Computed values

| Formula | Space group | System | Method | Remark | Result |
|---|---|---|---|---|---|
| amorphous SiOCN with 11% H (modelled as Si40O40N18C10H14) | - | one Cl2 molecule, at one cell's lowest site, centred 3.14 Å from the nearest atom of the undisturbed glass, closest contact Cl to N 2.52 Å | r²SCAN on r²SCAN+rVV10 geometries | not checked against measurements; the glass is a bond-switching model; for the intact gas, which may also react with the glass | solution energy (from the free gas, negative if bound) -0.29 eV |
| an extra Be atom in amorphous Al2O3 | - | charge 0, mean over cells' lowest sites | r2SCAN meta-GGA | not checked against measurements; a learned potential made the glass | solution energy (against bulk Be) 0.74 eV; solution energy (against a free Be atom) -3.06 eV |
| hydrogenated amorphous silicon carbonitride (SiCN:H) with 21% H (modelled as Si46N32C26H28) | - | one Kr atom, at one cell's lowest site, centred 2.54 Å from the nearest atom of the undisturbed glass, closest contact Kr to H 2.60 Å | rev-vdW-DF2 on r²SCAN+rVV10 geometries | not checked against measurements; the glass is a bond-switching model | solution energy (from the free gas, negative if bound) -0.32 eV |
| an extra Co atom in amorphous HfO2 | - | charge +1, Fermi level at mid-gap, mean over cells' lowest sites | HSE06 on r²SCAN geometries | not checked against measurements; a learned potential made the glass | solution energy (against a free Co atom) -2.91 eV |
| a-SiO$_2$ (1 OH per 6 Si, Si$_{36}$O$_{75}$H$_6$ supercell) | - | one CH4 molecule, most stable location in one simulation box, center-to-nearest-atom distance in undisturbed glass: 3.13 Å, shortest contact: H···O 2.43 Å | r²SCAN+rVV10 | not checked against measurements; the glass is a bond-switching model | solution energy (from the free gas, negative if bound) -0.27 eV; zero-point correction to the solution energy 0.06 eV |
| cubic Cu | Fm$\bar{3}$m | vacancy-trapped helium, 12-fold Cu-coordinated He, vacancy E$_f$ included, He chemical potential set by He gas | RPBE on rescaled r²SCAN geometries | not checked against measurements | solution energy (without zero-point energy) 2.53 eV; solution energy (with zero-point energy from r2SCAN) 2.60 eV |
| tetragonal MoSi$_2$ | I4/mmm | aluminum substituting for molybdenum (Al$_\text{Mo}$), rich limits from the elemental reference phases or the onset of spontaneous vacancy formation, neglecting secondary compound phases | PBEsol on r²SCAN geometries | not checked against measurements; may not be converged with the cell's size | solution energy (Mo-rich, Al from bulk Al) 3.54 eV; solution energy (Si-rich, Al from bulk Al) 1.74 eV |
| Cu interstitial in a-Ge$_2$As$_3$Se$_5$ | - | net charge -1, Fermi energy at midgap, cell average over ground-state sites | HSE06 on r²SCAN geometries | not checked against measurements; a learned potential made the glass; the guest binds to a flaw of the glass in some cells; the glass settled further in some cells | solution energy (against a free Cu atom) -2.63 eV |
| cubic AuAl$_2$ | Fm$\bar{3}$m | F at a vacancy trap on the Au sublattice, F coordination: 2 Al, incl. E$_f$(V_Au) vs. elemental Au, F source: HF, H$_2$ released | r²SCAN+rVV10 on rescaled r²SCAN geometries | not checked against measurements | solution energy (without zero-point energy) 1.96 eV; solution energy (with zero-point energy from r2SCAN) 1.89 eV |
| cubic PtAl$_2$ | Fm$\bar{3}$m | H at a vacancy trap on the Pt sublattice, H neighboring 2 Al, incl. Pt vacancy formation, μ_H from H$_2$(g), μ_Pt from pure Pt | r2SCAN meta-GGA | not checked against measurements | solution energy (without zero-point energy) 3.91 eV; solution energy (with zero-point energy) 3.93 eV |
| Mg interstitial in a-Si$_2$N$_2$O | - | net charge +2, Fermi energy at midgap, cell average over ground-state sites | DD-PBE0 on r²SCAN geometries | not checked against measurements; a learned potential made the glass; the guest binds to a flaw of the glass in some cells | solution energy (against a free Mg atom) -1.86 eV |
| tetragonal TiAlN$_2$ | I4$_1$/amd | silicon interstitial defect (Si$_\text{i}$), alloy with an ordered atomic arrangement | RPBE on r²SCAN geometries | not checked against measurements; a lower, disordered structure isn't counted | solution energy (against bulk Si) 8.58 eV |
| WN | Pm-3m | Li on W's site, rich limits set by the pure elements or spontaneous vacancies, ignoring other compounds | RPBE on r²SCAN geometries | not checked against measurements | solution energy (W-rich, Li from bulk Li) 1.39 eV; solution energy (N-rich, Li from bulk Li) 0.91 eV |
| TiN | Fm-3m | B trapped at a vacancy of N, B next to 6 Ti, including the vacancy's formation, B taken from B2H6 with release of H2, removed N referred to the pure element | r2SCAN meta-GGA | not checked against measurements | solution energy (without zero-point energy) 2.70 eV; solution energy (with zero-point energy) 2.39 eV |
| Hf interstitial in a-W$_2$N | - | optimized from starting points in the largest free-volume pockets, avg. over sites | RPBE on r²SCAN geometries | not checked against measurements; a learned potential made the glass | solution energy (against bulk Hf) -1.17 eV |
| Co interstitial in a-TiO$_2$ | - | net charge +2, Fermi energy at midgap, cell average over ground-state sites | PBEsol on r²SCAN geometries | not checked against measurements; a learned potential made the glass | solution energy (against bulk Co) -0.52 eV; solution energy (against a free Co atom) -6.34 eV |